First-principles data

Q: What does DFT (r2SCAN) give for Rb$_2$Na$_2$HfTe$_4$ (C222) (using the Cs$_2$Na$_2$HfTe$_4$ cell parameters)?
A: The ε$_∞$ (isotropic average) is 3.643 and the polarization-averaged long-wavelength refractive index is 1.909.

Task: estimate the DFT (r2SCAN) result for Si$_6$CSn$_2$Ge$_3$ (C2) (-0.8% (001) biaxial strain).
Answer: volume per atom 20.4 A^3/atom

Q: What does hybrid DFT (HSE06) give for Al$_2$B$_2$AsBi$_3$ (C2)?
A: The formation energy per atom is 0.32 eV per atom.

Task: estimate the DFT (PBEsol) result for LiBeN (P21/c).
Answer: theoretical minimum direct band gap 2.822 eV

Task: estimate the DFT-LDA result for KLaO2 (P63/mmc) (remark: doubtful).
Answer: conduction-band effective mass 0.51 m_0

Q: What does DFT-LDA give for KTlCu2Cl4 (I222)?
A: The orientationally averaged effective hole mass (harmonic average) is 1.594 m_0.

Task: estimate the rSCAN result for TaSe$_2$ (tantalum diselenide) (R$\bar{3}$m).
Answer: density of states within about 0.2 eV of the Fermi energy 0.529 states/eV per atom and Fermi velocity averaged over the Fermi surface 5.070 10⁵ m/s

Q: What does SevenNet-l3i5 (machine-learned potential) give for Ti$_5$In (P$\bar{6}$2m) (-0.5% (0001) biaxial strain)?
A: The lowest zone-centre optic mode frequency (negative when imaginary) is 60.16 cm-1.

Task: estimate the DFT-LDA result for KRbLaYTe$_4$ (P2/m).
Answer: orientationally averaged effective hole mass (harmonic average) 0.381 m_0 and mixing energy relative to Rb$_2$LaYTe$_4$ and K$_2$LaYTe$_4$ in the P2/m structure 7.861 meV per atom

Task: estimate the r2SCAN+rVV10 result for MgCd4Te5 (R3m).
Answer: conduction-band effective mass 0.11 m_0

Q: What does DFT (PBEsol) give for RuB2 (Pmmn) (+2.25% shear strain between [001] and [100]) (remark: without LO-TO splitting)?
A: The highest optical phonon frequency at Γ is 836 cm-1.

Task: estimate the DFT (r2SCAN) result for SrAg$_6$F$_8$ (R$\bar{3}$) (uniaxial strain ε = -3% along [1$\bar{1}$00]) (remark: doubtful).
Answer: ε$_∞$ (isotropic average) 3.421 and polarization-averaged long-wavelength refractive index 1.849